First-principles data

compound & space group & case & theory & lowest Γ-point phonon frequency excluding acoustic modes (imaginary reported as negative) [cm⁻¹] \\
\hline
c-zirconium(IV) nitride & I-43d & -2% equibiaxial strain in (001) & hybrid DFT (HSE06) & 143.1 \\